First-principles data

crystal & method & remark & defect segregation energy with respect to bulk TaN (negative = bound) [eV] \\
\hline
migration of Al interstitials along the (112̄2) twin boundary in TaN with the WC structure & DFT-r2SCAN & not checked against measurements; some host atoms leave their sites in the lowest form & -9.44 \\